According to GGA-PBEsol, Y2Al (Pnma) (r2SCAN structure, axes b < a < c) has a ballistic conductance per area (across the (001) plane) of 0.334 ×10¹⁵ S/m², a ballistic conductance per area (across the (100) plane) of 0.314 ×10¹⁵ S/m², a ballistic conductance per area (across the (010) plane) of 0.260 ×10¹⁵ S/m², a ballistic conductance per area (across the (110) plane) of 0.286 ×10¹⁵ S/m², a ballistic conductance per area (across the (101) plane) of 0.304 ×10¹⁵ S/m² and a ballistic conductance per area (across the (011) plane) of 0.290 ×10¹⁵ S/m². According to r²SCAN, Ir (iridium) (Fm-3m) (compressive loading in the [110] direction, uniaxial stress state) (remark: past the first instability in r2SCAN) has a volume change (at 19% compressive strain) of -0.5 %, a volume change (at 20% compressive strain) of 0.2 % and a volume change (at 22% compressive strain) of 1.3 %. At the r²SCAN level, O at the N position in c-boron nitride (N↑ − N↓ equivalent to 1 μB at q = 0 and 0 μB at q = -1) (remark: one charge is never the lowest (negative U); such values missed their lab check) shows a relaxation energy (charge 0, from the geometry of charge -1) of 2.02 eV, a Huang Rhys factor (charge 0, from the geometry of charge -1) of 21, an effective phonon energy (charge 0, along the 0/-1 configuration coordinate) of 95 meV, a relaxation energy (charge -1, from the geometry of charge 0) of 0.77 eV, a Huang Rhys factor (charge -1, from the geometry of charge 0) of 7.3 and an effective phonon energy (charge -1, along the 0/-1 configuration coordinate) of 97 meV. According to LAK + Boltzmann transport with a constant mean free path, Li2AuBi (F-43m) (r2SCAN structure) (remark: not checked against measurements; the lattice has imaginary phonons at 295 K in one or more functionals) has a transverse orbital magnetoresistance Δρ/ρ (averaged over three axes, with field times mean free path at 100 T nm) of 3.8 %, a transverse orbital magnetoresistance Δρ/ρ (averaged over three axes, with field times mean free path at 1000 T nm) of 110 %, a longitudinal orbital magnetoresistance Δρ/ρ (averaged over three axes, with field times mean free path at 100 T nm) of 4.1 % and a longitudinal orbital magnetoresistance Δρ/ρ (averaged over three axes, with field times mean free path at 1000 T nm) of 85 %.